Calculated properties

At the B2GP-PLYP-D3(BJ)//ωB97X-D3(BJ) level, dissociative electron attachment to gas-phase ZnH(NH$_2$) forming NH$_2$⁻ and ZnH (remark: not checked against measurements) shows a thermochemical reaction threshold ΔE(0 K) of 2.96 eV.
According to PBE0-D3(BJ)//ωB97X-D3(BJ), the gas-phase dissociative ionization e⁻ + HfCl3(NEt2) → HfCl2(NEt2) + Cl⁺ + 2 e⁻ (remark: not checked against measurements) has a thermochemical reaction threshold ΔE(0 K) of 18.24 eV.
According to CCSD(T)//ωB97X-D3(BJ), the gas-phase ion-pair formation e⁻ + Mo(O)Et → MoO⁻ + C2H5⁺ + e⁻ (remark: not checked against measurements; some of this molecule's thresholds have a large triples correction; a ground state's spin is unsure) has a thermochemical reaction threshold ΔE(0 K) of 9.59 eV.
According to ωB97M-V//ωB97X-D3(BJ), the gas-phase dissociative electron attachment e⁻ + SiPh(OMe) → Si(OMe)⁻ + Ph (remark: not checked against measurements) has a thermochemical reaction threshold ΔE(0 K) of 3.39 eV.
At the PBE0-D3(BJ)//ωB97X-D3(BJ) level, the electron-induced gas-phase heterolysis of SnO(OH)$_2$ to SnO(OH)⁺ and OH⁻ with rearrangement of the cation (remark: not checked against measurements) shows a thermochemical reaction threshold ΔE(0 K) of 10.00 eV.
At the r2SCAN-D4//ωB97X-D3(BJ) level, the gas-phase dissociative electron attachment e⁻ + SeMe(vinyl) → SeMe⁻ + C2H3 (remark: not checked against measurements) shows a thermochemical reaction threshold ΔE(0 K) of 1.33 eV.
At the r2SCAN-D4//ωB97X-D3(BJ) level, the gas-phase dissociative ionization e⁻ + TiCp → Ti⁺ + Cp + 2 e⁻ (remark: not checked against measurements; a ground state's spin is unsure) shows a thermochemical reaction threshold ΔE(0 K) of 10.18 eV.
At the r2SCAN-D4//ωB97X-D3(BJ) level, the gas-phase dissociative ionization e⁻ + GeH2(py) → GeH(py)⁺ + H + 2 e⁻ (py: pyridine) (remark: not checked against measurements) shows a thermochemical reaction threshold ΔE(0 K) of 8.81 eV.
According to ωB97M-V//ωB97X-D3(BJ), the gas-phase dissociative ionization e⁻ + InEt2Cl → InEt2 + Cl⁺ + 2 e⁻ (remark: not checked against measurements) has a thermochemical reaction threshold ΔE(0 K) of 17.37 eV.
According to r2SCAN-D4//ωB97X-D3(BJ), the gas-phase dissociative electron attachment e⁻ + Ir(thd)(CO) → Ir(thd)⁻ + CO (thd: 2,2,6,6-tetramethyl-3,5-heptanedionato) (remark: not checked against measurements; a ground state's spin is unsure) has a thermochemical reaction threshold ΔE(0 K) of 2.66 eV.
According to CCSD(T)//ωB97X-D3(BJ), the gas-phase electron-impact dissociative ionization IrOBr$_4$ + e⁻ → Br⁺ + IrOBr$_3$ + 2e⁻ (remark: not checked against measurements; some of this molecule's thresholds have a large triples correction) has a thermochemical reaction threshold ΔE(0 K) of 12.49 eV.
According to ωB97M-V//ωB97X-D3(BJ), the gas-phase electron-impact dissociative ionization ZrCl$_3$(OCH$_2$CF$_3$) + e⁻ → Cl⁺ + ZrCl$_2$(OCH$_2$CF$_3$) + 2e⁻ (remark: not checked against measurements) has a thermochemical reaction threshold ΔE(0 K) of 17.93 eV.